Within r2SCAN, an ultrathin sheet of VBiC₂ (remark: doubtful) is found to have an ionization potential of 6.04 eV. ordered Si₀.₅Ge₀.₅O₂ (space group C222₁, No. 20) was studied in PBE, where its formation energy equals -2.20 eV per atom. a TlMoCs₂F₆(110) slab (space group Fm-3m, No. 225) (6.8 Å film) was studied in r2SCAN, where its ionization potential equals 3.52 eV. B₄P₃N (space group P6₃mc, No. 186) was studied in PBEsol, where its mean electron effective mass equals 0.39 electron masses. Within PBE+D3(BJ)-ATM, a B1 KCl(110) slab (6.8 Å film) is found to have a surface energy of 0.37 J/m². Experiment gives KCl (Fm-3m) a mean surface energy of 0.11 J/m² (298 K). Within SCAN, the (010) surface of TiSiO4 (space group Cmmm) (15.6 Å film) is found to have an ionization potential of 7.84 eV. Within r2SCAN+D3(BJ), an ultrathin sheet of PbO (space group Pmn2₁, No. 31) (1 layer) is found to have a mean electron effective mass of 0.33 electron masses. an alpha-SnS(010) slab (space group Pnma, No. 62) (4.0 Å film) was studied in revPBE, where its electron affinity equals 3.71 eV. In experiments on SnS (Pnma), the electron affinity is 3.65 eV (single crystal, 300 K, XPS and IPES). The (100) surface of In2GaP3 (space group I-4m2) (8.2 Å film) was studied in PBE+D3, where its electron affinity equals 3.83 eV. Bi₃V₆Sb (space group R3m, No. 160) was studied in SCAN (remark: doubtful: it includes the strain energy of another functional's geometry), where its formation energy equals 0.03 eV per atom. The point defect Te_{Br} in InBr (space group Cmcm, No. 63) (1 in 12) was studied in rev-vdW-DF2, where its substitution energy equals 1.89 eV. ordered Sn₀.₃₇₅Ge₀.₆₂₅ (space group P-43m, No. 215) was studied in r2SCAN+rVV10, where its formation energy equals 0.04 eV per atom.